r2SCAN predicts that B5Bi2As2Sb (R3m, #160) (-1% biaxial strain in the (0001) plane) has a volume per atom of 17 Å³/atom.
RS-DDH+SOC predicts that Ta2BiInO8 (P-1, #2) (-0.8% biaxial strain in the (001) plane) has a theoretical band gap of 4.7 eV.
r2SCAN gives Bi2In4Sr (C2/m, #12) a bulk modulus of 31 GPa.
HSE06 predicts that BAl3N2P2 (P3m1) (remark: without LO-TO splitting) has a highest phonon wavenumber at q = 0 (without LO–TO splitting) of 1233 cm^-1.
MACE-MPA-0 (machine-learned potential) gives AlGa3La (I4mm, #107) an E_f of -0.5 eV per atom.
PET-MAD-S 1.6 (machine-learned potential) gives Ag2RbFrTe2 (P-3m1, #164) a polycrystalline shear modulus in the Voigt-Reuss-Hill approximation of 12.13 GPa, an isotropic Young's modulus in the Voigt–Reuss–Hill (VRH) scheme of 31.03 GPa, a c11 of 54.84 GPa, a c12 of 24.95 GPa, a c13 of 11.76 GPa and a c33 of 25.63 GPa.
mBEEF gives Ti4N2AsSb (P-6m2) an E_f of -1.2 eV per atom.
r2SCAN+D3(BJ) gives Ag2CaSiS4 (I222, #23) (remark: doubtful: it includes the strain energy of another functional's geometry) an E_f of -1.0 eV per atom.
MACE-MPA-0 (machine-learned potential) predicts that GaAlB2N4 (R3m) has a volume per atom of 8 Å³/atom.
PET-OMAD-S (machine-learned potential) gives Ag2ScSb (P4/mmm, #123) a c44 of 33.82 GPa, an isotropic Poisson ratio (VRH) of 0.306, a vL (polycrystal) of 4.040 km/s, an aggregate shear-wave velocity VS of 2.135 km/s and a Debye temperature ΘD from the average sound velocity of 264.3 K.
MACE-MPA-0 (machine-learned potential) predicts that Ba2SnGe (Amm2) (remark: without LO-TO splitting) has a highest phonon wavenumber at q = 0 (without LO–TO splitting) of 143 cm^-1.
DD-r2SCANH predicts that MgMoN2 (P63/mmc) (-0.8% uniaxial strain along [11-20]) has a theoretical band gap of 1.3 eV.
r2SCAN gives gamma''-Ni3Nb (I4/mmm, #139) an electronic DOS in a window of about ±0.4 eV centered on the Fermi energy of 0.489 states/eV per atom.
LAK gives Au2RhY (P4/mmm, #123) an E_f of -0.7 eV per atom.
rVV10 predicts that 1T-HfSe2 (P-3m1, #164) (-1.6% uniaxial strain along [1-100]) (remark: without LO-TO splitting) has a highest phonon wavenumber at q = 0 (without LO–TO splitting) of 209 cm^-1.
BLYP predicts that Ga6ZnMg (P4/mmm, #123) has an electronic DOS in a window of about ±0.2 eV centered on the Fermi energy of 0.362 states/eV per atom.
HSE06 predicts that Na2YAgI6 (R3) has a polycrystalline shear modulus in the Voigt-Reuss-Hill approximation of 4.37 GPa, an isotropic Young's modulus in the Voigt–Reuss–Hill (VRH) scheme of 11.51 GPa, a c11 of 21.35 GPa, a c12 of 10.11 GPa, a c13 of 6.36 GPa and a c33 of 11.68 GPa.
PET-MAD-S 1.6 (machine-learned potential) gives Ca4AsSeSCl (I-4m2) (+0.5% uniaxial strain along [100]) an energy relative to the unstrained structure of 0.225 meV per atom and a uniaxial stress σ (positive in tension) of 0.540 GPa.
HSE06 predicts that CsRbH2Br4 (I422) has an electron band mass of 0.37 mₑ.
r2SCAN predicts that W2TaTi (F-43m, #216) has an a-axis lattice constant of 6.404 Å, a mass density of 15.08 g/cm^3 and an avg. NN distance rNN of 2.773 Å.
PET-OMat-S (machine-learned potential) predicts that AuAsTe4 (C2/m, #12) has an E_f of 0.0 eV per atom.
SevenNet-l3i5+D3(BJ) (machine-learned potential) predicts that FeCuC5N6O (I4mm) (+1.2% biaxial strain in the (001) plane) (remark: doubtful: it relaxed to a cell whose proportions differ from the given one's by over 8%) has a volume per atom of 19 Å³/atom.
PBEsol predicts that HfZrSnC (P-6m2) (remark: without LO-TO splitting) has a highest phonon wavenumber at q = 0 (without LO–TO splitting) of 586 cm^-1.
PBEsol gives NbRbSe3 (Cmc21, #36) (-1% biaxial strain in the (001) plane) a theoretical band gap of 0.0 eV.
r2SCAN predicts that In2Ga2PSb3 (P3m1) (-1.6% uniaxial strain along [0001]) (remark: without LO-TO splitting) has a highest phonon wavenumber at q = 0 (without LO–TO splitting) of 318 cm^-1.
r2SCAN gives Zn6CdS7 (R3m, #160) (+3.6% shear strain between [11-20] and [0001]) a softest optical mode frequency at q = 0 (negative if unstable) of 30.44 cm^-1.
r2SCAN predicts that Mo2VNb5 (C2, #5) (-1.5% uniaxial strain along [100]) has an a-axis lattice constant of 5.459 Å, a b of 9.229 Å, a lattice constant c of 5.648 Å, a mass density of 8.750 g/cm^3, an avg. NN distance rNN of 2.716 Å and a shortest bond length from Mo to its first coordination sphere of 2.693 Å.
PBE0-1/3 predicts that Ca4BaO5 (C2/m, #12) (on the lattice of BaSr4O5) has a theoretical band gap of 6.0 eV.
PET-OMat-S (machine-learned potential) predicts that InAuNiSn (P3m1) has an E_f of -0.2 eV per atom.
mBEEF predicts that AgAu2In2 (P-3m1, #164) has a volume per atom of 21 Å³/atom.
PBEsol+D3 gives CuBS2 (I-42d) (+3% uniaxial strain along [001]) an energy relative to the unstrained structure of 4.430 meV per atom and a uniaxial stress σ (positive in tension) of 3.529 GPa.
Experimentally, SnS2 (berndtite, P-3m1) has a formation enthalpy of -149.8 kJ/mol (298 K). PET-OMAD-S+D3(BJ) (machine-learned potential) gives SnS2 (Fd-3m, #227) an E_f of -0.6 eV per atom.